Computed values

* cubic KClO4: r2SCAN meta-GGA modulus of rigidity 9.0 GPa, Young's modulus 23.2 GPa, Poisson's ratio ν 0.29, density 2.22 g cm⁻³, inverse volume compressibility 18.0 GPa, universal anisotropy index (5G_V/GR + KV/KR − 6) 0.20; vs experiment: density = 2.177 g/cm³ (cubic, 613 K, X-ray density, X-ray powder diffraction); KClO4 (Pnma): bulk modulus = 19.3 GPa
* Ni4Cu2Zn (C2/m): r2SCAN meta-GGA modulus of rigidity 74.2 GPa, Young's modulus 197 GPa, Poisson's ratio ν 0.33, density 9.19 g cm⁻³, inverse volume compressibility 188 GPa, universal anisotropy index (5G_V/GR + KV/KR − 6) 1.4
* Y3MnB7 (Cmcm, no. 63): r2SCAN meta-GGA modulus of rigidity 150 GPa, Young's modulus 345 GPa, Poisson's ratio ν 0.15, density 5.23 g cm⁻³, inverse volume compressibility 164 GPa, universal anisotropy index (5G_V/GR + KV/KR − 6) 0.07
* Tl2MoO4 (C2, no. 5): r2SCAN meta-GGA modulus of rigidity 10.4 GPa, Young's modulus 27.1 GPa, Poisson's ratio ν 0.30, density 6.91 g cm⁻³, inverse volume compressibility 22.4 GPa, universal anisotropy index (5G_V/GR + KV/KR − 6) 0.27
* Pt2InSi2 (C2/m): r2SCAN meta-GGA modulus of rigidity 56.7 GPa, Young's modulus 151 GPa, Poisson's ratio ν 0.33, density 10.9 g cm⁻³, inverse volume compressibility 146 GPa, universal anisotropy index (5G_V/GR + KV/KR − 6) 0.63
* ordered Sr0.75Ca0.25 (Pmmm, no. 47): r2SCAN meta-GGA modulus of rigidity 6.4 GPa, Young's modulus 16.5 GPa, Poisson's ratio ν 0.29, density 2.37 g cm⁻³, inverse volume compressibility 12.9 GPa, universal anisotropy index (5G_V/GR + KV/KR − 6) 3.7
* Ta3P6TeO24 (R3, no. 146): r2SCAN meta-GGA modulus of rigidity 27.3 GPa, Young's modulus 69.7 GPa, Poisson's ratio ν 0.28, density 4.19 g cm⁻³, inverse volume compressibility 50.0 GPa, universal anisotropy index (5G_V/GR + KV/KR − 6) 1.3
* RhIrZnGe (F-43m, no. 216): r2SCAN meta-GGA modulus of rigidity 57.5 GPa, Young's modulus 159 GPa, Poisson's ratio ν 0.38, density 13.2 g cm⁻³, inverse volume compressibility 225 GPa, universal anisotropy index (5G_V/GR + KV/KR − 6) 0.18
* LaPt2Zn4 (P4_2/mnm, no. 136): r2SCAN meta-GGA modulus of rigidity 27.2 GPa, Young's modulus 75.6 GPa, Poisson's ratio ν 0.39, density 10.7 g cm⁻³, inverse volume compressibility 112 GPa, universal anisotropy index (5G_V/GR + KV/KR − 6) 0.32
* CaScMg4 (F-43m, no. 216): r2SCAN meta-GGA modulus of rigidity 25.6 GPa, Young's modulus 63.2 GPa, Poisson's ratio ν 0.23, density 1.97 g cm⁻³, inverse volume compressibility 39.4 GPa, universal anisotropy index (5G_V/GR + KV/KR − 6) 0.44
* Y3Mg3CuAgAu (P-6, no. 174): r2SCAN meta-GGA modulus of rigidity 24.9 GPa, Young's modulus 66.4 GPa, Poisson's ratio ν 0.33, density 5.80 g cm⁻³, inverse volume compressibility 66.6 GPa, universal anisotropy index (5G_V/GR + KV/KR − 6) 1.2
* Mg5In (Cmmm, no. 65): r2SCAN meta-GGA modulus of rigidity 22.4 GPa, Young's modulus 57.3 GPa, Poisson's ratio ν 0.28, density 2.92 g cm⁻³, inverse volume compressibility 42.7 GPa, universal anisotropy index (5G_V/GR + KV/KR − 6) 0.19
* PtInGa2 (Cmcm): r2SCAN meta-GGA modulus of rigidity 42.7 GPa, Young's modulus 113 GPa, Poisson's ratio ν 0.33, density 10.3 g cm⁻³, inverse volume compressibility 108 GPa, universal anisotropy index (5G_V/GR + KV/KR − 6) 1.2
* Sr2CaGaO (P4/mmm, no. 123): r²SCAN+rVV10 modulus of rigidity 33.8 GPa, Young's modulus 82.0 GPa, Poisson's ratio ν 0.21, density 4.02 g cm⁻³, inverse volume compressibility 47.1 GPa, universal anisotropy index (5G_V/GR + KV/KR − 6) 0.15
* Ba2PdO2F2 (I4/mmm, no. 139): r2SCAN meta-GGA modulus of rigidity 39.7 GPa, Young's modulus 104 GPa, Poisson's ratio ν 0.31, density 6.18 g cm⁻³, inverse volume compressibility 88.8 GPa, universal anisotropy index (5G_V/GR + KV/KR − 6) 0.16
* Cd(H2PO4)2·2H2O (P2_1/c, no. 14): r²SCAN+rVV10 modulus of rigidity 20.0 GPa, Young's modulus 52.3 GPa, Poisson's ratio ν 0.30, density 2.87 g cm⁻³, inverse volume compressibility 36.7 GPa, universal anisotropy index (5G_V/GR + KV/KR − 6) 1.4; vs experiment: Cd(H2PO4)2(H2O)2 (phase not stated): density = 2.74 g/cm³